First-principles data

amorphous InGaZnO4 of low density (5.53 g/cm³), Zn atom (neighbours O at 1.93, 1.96, 1.97 and 2.09 Å; nearest metal In at 3.00 Å; 2.29 Å from the defect) at interstitial H (charge +1; as a hydroxyl; nearest metals Zn at 2.3 Å, Ga at 2.4 Å, Zn at 2.8 Å, Zn at 2.9 Å and Zn at 3.1 Å)
functional: r2SCAN
remark: not checked against measurements; a learned potential made the glass; without the cell's charged background, about 0.2 eV higher per unit of positive charge; with the core hole its sign may differ
Zn 1s XPS binding energy shift (initial-state approximation) referenced to the mean of all Zn sites in the defect-free film: 0.32 eV
initial-state Zn 1s core-level shift (CLS) from the same atom's binding energy in the pristine structure: 0.53 eV